Pd dopant on the Si lattice site at the positive (interstitial) Frank partial in Si (Fd-3m) (Burgers vector 1/3⟨111⟩, line along ⟨110⟩, fault plane (111), core structure: 5/7 ring, with every atom fourfold, one defect per 15.4 Å of line) was studied in HSE06 on r2SCAN geometries (remark: the same calculation in r2SCAN missed its lab check), where its defect–dislocation binding energy at EF = EV + 0.19 eV, positive for attraction equals 1.67 eV and its defect–dislocation binding energy at EF = EV + 0.8 eV, positive for attraction equals 1.86 eV.
Al substituting for Si at the C-core basal-plane 90° Shockley partial in SiC (P6_3mc) (4H polytype, Burgers vector 1/3⟨1-100⟩, line along ⟨11-20⟩, glide plane (0001), core structure: glide set, with the single-period reconstruction, one defect per 12.3 Å of line) was studied in r²SCAN (remark: this method missed its lab check in Si), where its defect–dislocation interaction energy at defect charge q = -1, with attraction counted as positive equals 0.48 eV.